## diamond-cubic Ge, N_Ge, charge -1, no free-carrier scattering, 1e20 defects/cm³
r²SCAN + T-matrix and Boltzmann transport results
remark: this method missed its lab check on dopants that give free carriers; sensitive to a small gap between the defect's levels
reduction in lattice thermal conductivity at 300 K: 30 %
defect contribution to the thermal resistivity at 300 K: 7.2 m K/kW

## wurtzite AlN, Hf_Al
DD-RSH-CAM results
remark: spin-orbit coupling matters here, and is left out; less sure for a partly filled d or f shell; a charge may not be stable; a lower state may be missing; this method missed its lab check
transition level ε(-/2-) measured from the VBM: 6.30 eV
transition level ε(-/2-) measured down from the CBM: 0.10 eV

## the gas-phase ion-pair formation e⁻ + MoF4Cl → MoF4⁺ + Cl⁻ + e⁻
B2GP-PLYP-D3(BJ)//ωB97X-D3(BJ) results
remark: not checked against measurements
thermochemical threshold at 0 K: 8.63 eV

## monoclinic Hf1 O4 Zr1 in Pc, #7, nearest-neighbor F_O–H_i pair, polar orthorhombic phase, Hf and Zr in alternate (001) planes, charge -1, spin 1/2, on the O site with 1 Hf and 2 Zr at a mean 2.11 Å, about C1 symmetry, nucleus: Zr with 1 H at 2.04 Å, 6 O at 2.06 to 2.55 Å and 1 F at 2.50 Å, 3.51 Å from the atom with the most spin
HSE06 results
remark: hardly checked against measurements for such a metal; this charge is never the stable one; much of the isotropic part may be the PAW potential's error; the isotropic part is numerically unsure by about 3 MHz; the orbital term is left out, and may be large; the isotropic part lacks core polarization
A(⁹¹Zr) principal value (smallest in magnitude): 1.95 MHz
⁹¹Zr principal hyperfine coupling constant of intermediate magnitude: 21.6 MHz
largest-magnitude principal value of the ⁹¹Zr hyperfine tensor: 26.2 MHz

## dimerized Si(100)-(2×1) surface saturated with one H atom per dimer atom, HfCl4 adsorbed, 1.18 nm² cell, gas at 10 Pa
transition-state theory on HSE06-D3(BJ)//r²SCAN+rVV10 results
remark: not checked against measurements
log10 of the equilibrium fractional coverage of the molecular (non-dissociated) precursor state at 250 °C, ignoring its reactions: -6.5

## an N vacancy in a stack of amorphous ZrO2 between TiN(001) electrodes with 5.2 more O per nm², in the electrode's outer plane at interface 1, at a site bonded to 5 Ti, 8.6×10¹³ per cm²
LAK results
remark: one site in one model; the defect moves or rebonds away from this site; includes another atom's leaving its site; includes a wider rearrangement of the stack; not checked against measurements
defect formation energy, E_F set by the metal electrode, μ from the total energy of the N2 molecule: -1.08 eV

## β-Si3N4 in P63/m, Mg on Si's site, charge 0, Cs symmetry, atom: the defect's Mg, with 4 N as neighbours
r2SCAN results
remark: a nearby empty level may soften the modes too much
largest wavenumber from the one-atom partial Hessian (rest of the lattice frozen): 488 cm^-1
ν̃_E (intermediate-stiffness axis, all other atoms fixed): 434 cm^-1
Einstein wavenumber along the softest principal axis (all other atoms fixed): 383 cm^-1

## anatase TiO2 with 1 Y for Ti and 1 Cl for O in 8 formula units, lowest arrangement found, stress-free, space group Cm
r²SCAN+rVV10 results
remark: not checked against measurements; functionals give different space groups
average Ti bond length: 1.940 Å
shortest Ti–ligand distance: 1.820 Å
effective coordination number of Ti: 5.4
largest titanium shift from the ideal position: 0.32 Å
average Y bond length: 2.224 Å
shortest Y–ligand distance: 2.137 Å

## amorphous form of InGaZnO4, O atom (bonded to 2 In, 1 Ga and 1 Zn; 3.25 Å from the defect) at interstitial H (charge +1; as a hydroxyl; nearest metals Ga at 2.5 Å, Zn at 2.5 Å, Zn at 2.7 Å, Ga at 2.7 Å and Ga at 2.8 Å)
LAK on r²SCAN geometries results
remark: such values missed their lab check; a learned potential made the glass; includes a lasting rearrangement of the glass
C_Q(¹⁷O): -2.27 MHz

## hydroxylated (-111) surface of monoclinic HfO2 with 2.3 terminal OH/nm² and 2.3 bridging OH/nm², band of the symmetric C-H stretch of CH2 bonded to C and S (one mode per cell) at the reacting site after the step OH* + EtSH → SEt* + H2O, 1.3 nm² cell
PBEsol results
remark: not checked against measurements; the product may have lower forms
IR intensity per cell with the field normal to the surface: 2.8 km/mol

## amorphous InGaZnO_x (In/Ga/Zn molar ratio 1/4/1), In atom (neighbours O at 2.10, 2.13, 2.14, 2.15 and 2.18 Å; nearest metal Ga at 2.98 Å; 7.6 Å from the defect) at an O vacancy holding one H (charge 0; as H on metal; the missing O was bonded to 1 In, 1 Ga and 2 Zn; nearest metals Zn at 1.7 Å, Zn at 1.9 Å, Ga at 2.2 Å, In at 2.4 Å and Ga at 3.5 Å)
r2SCAN results
remark: not checked against measurements; a learned potential made the glass; this method's Ga and In couplings were 30 to 70% too small in two measured radicals; the isotropic part lacks core polarization; this form is never the stable one in HSE06
¹¹⁵In isotropic hyperfine coupling constant: 84.4 MHz
A_min(¹¹⁵In) (hyperfine principal value of smallest magnitude): 81.6 MHz
¹¹⁵In hyperfine interaction along the principal axis of second-strongest coupling: 82.4 MHz
¹¹⁵In hyperfine coupling tensor principal component (largest in magnitude): 89.2 MHz

## amorphous form of In2O3, O atom (bonded to 4 In at 2.10 to 2.21 Å) (the higher in coupling of 2 such), defect-free, quenched sample 4
HSE06 on r²SCAN geometries results
remark: such values missed their lab check; a learned potential made the glass
C_Q(¹⁷O): -1.35 MHz

## clean Si(001)-(2×1), reaction PH3(g) → PH2* + H* (dissociative adsorption; PH2 goes to the Si atom and H to the Ga atom) at the two atoms of one dimer (bare Si and bare Ga), 2.36 nm² cell
RPBE//r²SCAN+rVV10 results
remark: r2SCAN+rVV10 missed its lab check on barriers; the adsorbed state is at another site
transition-state energy relative to the adsorbed state: 1.08 eV

## Si on Se's site in free-standing monolayer 2H-WSe2
HSE06 results
remark: such sites, shapes and spins missed their lab check
M_tot (spin only, q = -2): 0.0 Bohr magnetons
shortest Si–W bond length, charge state -2: 2.55 Å
net atomic charge of Si from Bader analysis, charge state -2: 0.02 e

## amorphous Al2O3 surface with an OH density of 7.2 nm⁻², reaction [C2H5O]* + Hf(NMe2)4 → NMe2* + [C2H5O]Hf(NMe2)3 (Hf(NMe2)4 = tetrakis(dimethylamido)hafnium) at a full inhibitor layer of ethanol (bound by EtOH + OH* → C2H5O* + H2O; 5.4 per nm²), less one molecule per cell,, 1.11 nm² cell
optB88-vdW//r²SCAN+rVV10 results
remark: not checked against measurements; from a constrained structure, not a true saddle; one patch of a glass that a learned potential made; the slab has a lower form
ΔE_TS (vs. separated reactants): 0.03 eV
ΔE‡ (from the adsorbed state): 1.23 eV

## amorphous InGaZnO_x (In/Ga/Zn molar ratio 2/1/1), O atom (bonded to 2 In and 1 Ga; 3.00 Å from the defect) at an O vacancy holding one H (charge +1; as H on metal; the missing O was bonded to 1 In and 2 Ga; nearest metals In at 1.9 Å, Ga at 2.4 Å, Ga at 2.7 Å, Zn at 3.2 Å and Zn at 3.3 Å)
r2SCAN results
remark: not checked against measurements; a learned potential made the glass; without the cell's charged background, about 0.2 eV higher per unit of positive charge; with the core hole its sign may differ
initial-state contribution to the O 1s binding energy shift from the average over O atoms in the defect-free film: 0.32 eV
change in the atom's initial-state O 1s binding energy on introducing the defect: 0.01 eV

## amorphous In-Ga-Zn oxide (In:Ga:Zn = 1:2:1), O atom (bonded to 1 In and 2 Ga; 3.13 Å from the defect) at an O vacancy holding one H (charge +1; as H on metal; the missing O was bonded to 3 In and 1 Ga; nearest metals In at 1.9 Å, In at 2.5 Å, In at 2.6 Å, Ga at 2.7 Å and Zn at 3.0 Å)
r2SCAN results
remark: not checked against measurements; a learned potential made the glass; includes a lasting rearrangement of the glass; without the cell's charged background, about 0.2 eV higher per unit of positive charge; with the core hole its sign may differ
initial-state contribution to the O 1s binding energy shift from the average over O atoms in the defect-free film: 0.25 eV
change in the atom's initial-state O 1s binding energy on introducing the defect: -0.13 eV

## the aqueous cleavage of the Si-H bond of SiH(GeH3)F-H (a cluster model of SiGe) by F⁻, 3 further explicit waters, etchant at 1 mol/L, associative path
LC-ωPBE-D3(BJ)/SMD//B3LYP-D4 results
remark: this method missed its lab check
overall free-energy barrier ΔG‡ (25 °C, largest climb from the reactants or any earlier minimum): 100.3 kJ/mol
decadic logarithm of the Eyring–Polanyi rate per bond in s⁻¹ at 25 °C with etchant at 1 mol dm⁻³: -4.8

## α-quartz SiO2, nearest-neighbor N_O–Cu_i pair, charge +1, spin 1/2, about C1 symmetry, nucleus: O with 2 Si at 1.67 to 1.68 Å and 1 Cu at 1.93 Å, 1.93 Å from the atom with the most spin
PBEsol on HSE06 geometries results
isotropic hyperfine interaction with the oxygen-17 nucleus: -9.11 MHz
uniaxial hyperfine constant b of the oxygen-17 nucleus (A∥ = a + 2b): -3.96 MHz
¹⁷O quadrupole coupling constant: 4.95 MHz
N↑ − N↓ in the atom's Voronoi cell: 0.020 electrons

## gas-phase dissociative ionization e⁻ + B(O)Me → BO⁺ + CH3 + 2 e⁻
PBE0-D3(BJ)//ωB97X-D3(BJ) results
remark: not checked against measurements
thermochemical threshold at 0 K: 18.10 eV

## gallium dangling bond back-bonded to three nitrogen atoms near the interface of Si3N4 on polar GaN faces, 0.6 Å into the GaN from interface 1, the Ga face, (0001), of GaN against Si3N4, total charge 0, reaction: Ga-H + H′2 → Ga-H′ + HH′
HSE06 results
remark: one path at one site in one model; not checked against measurements
E_rel of the initial state (ref. charge-neutral passivated site alone and free H2): 0.87 eV
ΔE_TS relative to a lone neutral passivated DB and H2 gas: 2.00 eV
final-state energy minus the summed energies of the separate neutral passivated site and gas-phase H2 molecule: 0.87 eV

## Rh(CH2CHCH2)3 + Al(CH3)3 → Rh(CH2CHCH2)2(CH3) + Al(CH2CHCH2)(CH3)2 TS (ligand exchange, gas phase), singlet path
ωB97X-D3(BJ) results
length of the breaking Rh–C bond: 2.16 Å
Mayer bond index of the breaking Rh···C bond: 1.53
length of the breaking Al–C bond: 2.54 Å
Mayer bond index of the breaking Al···C bond: 0.20
length of the developing rhodium–carbon bond: 2.21 Å
Mayer bond index for the forming Rh-C bond: 0.76

## rock salt MgO, Ar_i
DD-RSH-CAM results
remark: the carriers may be the host's own; a lower state may be missing; a charge may not be stable; the guest may have taken a host atom's site; this method missed its lab check on levels
PL band width W(300 K) for electron capture by the +3 state: 1.04 eV

## an adatom of Na on free-standing monolayer InSe
r²SCAN+rVV10 with spin–orbit coupling results
remark: depends on the cell's size; such values missed their lab check
transition level ε(0/-) measured from the VBM: 2.51 eV
transition level ε(0/-) measured down from the CBM: -0.47 eV
(0/-1) charge transition level relative to the vacuum level: -3.73 eV

## electron-induced loss of a singly charged oxygen cation from gas-phase SeO(OH)2 leaving neutral Se(OH)2 and 2 free electrons
r²SCAN-D4//ωB97X-D3(BJ) results
remark: not checked against measurements
thermochemical threshold at 0 K: 17.98 eV

## wurtzite ZnO in P63mc, #186, nearest-neighbor H_i–H_i pair, charge 0, C3v symmetry
RPBE at r²SCAN's lattice results
H–H bond length at the defect: 0.746 Å

## Si–O scission in Si(OH)2F-OH by HF(aq), 3 further explicit waters, etchant at 1 mol/L, associative path
r²SCAN-D4/SMD//B3LYP-D4 results
remark: this method missed its lab check
ΔG(separated reactants → reactant complex) at 25 °C: 7.4 kJ/mol
free energy of TS1 with respect to the isolated reactants at 25 °C (Si–F formation with 2 H transfers): 32.2 kJ/mol
G(first intermediate, adduct) − G(separated reactants) at 25 °C: 15.7 kJ/mol
G(INT2, adduct) − G(separated reactants) at 25 °C: 10.7 kJ/mol
Gibbs free energy of TS3 (Si-O bond cleavage) relative to the separated reactants at 25 °C: 18.9 kJ/mol
free energy of the product complex with respect to the isolated reactants at 25 °C: -5.3 kJ/mol

## HfO2:(In,Nb) in the polar Pca2₁ phase, on 12.5% and 12.5% of cation sites respectively, stress-free, one quasi-random Hf24In4Nb4O64 cell
LDA results
remark: not checked against measurements
Hill-averaged bulk modulus: 218 GPa
isotropic aggregate shear modulus, (G_V + G_R)/2: 110 GPa

## a bilayer of WSSe (S-W-Se from the bottom) on WSSe (Se-W-S from the bottom) in AbA BcB stacking, sites lettered from the bottom, anions in capitals, in an applied vertical field D/ε0, positive upward, atoms held fixed
LDA results
remark: not checked against measurements
calculated bandgap at an external field of -2 V/nm: 0.986 eV
calculated bandgap at an external field of -1 V/nm: 0.989 eV
calculated bandgap at an external field of -0.4 V/nm: 0.985 eV
calculated bandgap at an external field of 0 V/nm: 0.979 eV
calculated bandgap at an external field of 0.4 V/nm: 0.971 eV
calculated bandgap at an external field of 1 V/nm: 0.956 eV

## Bi6 cluster adsorbed on the bare (100) surface of distorted cubic TaN, unreacted with the surface
RPBE results
remark: the same calculation in r2SCAN+rVV10 missed its lab check; a larger cell may hold a lower, longer shape; a soft, vacancy-free slab, unlike the real crystal
energy of the heaped or upright form less the flat-lying form: 0.75 eV

## gas-phase reaction MnBr3 → MnBr2 + Br
ωB97M-V//PBE0-D3(BJ) in PySCF results
bond dissociation enthalpy at 298 K: 88.6 kJ/mol

## an O vacancy near the interface of orthorhombic Hf0.5Zr0.5O2(100) on amorphous SiO2, 1.8 Å into the orthorhombic Hf0.5Zr0.5O2 from interface 1, at a site bonded to 2 Hf + 1 Zr
HISS results
remark: one site in one model; shallow levels aren't counted; the defect moves or rebonds away from this site
stable charge state (E_F at VBM of orthorhombic Hf0.5Zr0.5O2): 2 e
favoured charge state with the Fermi level at the conduction band edge of orthorhombic Hf0.5Zr0.5O2: -2 e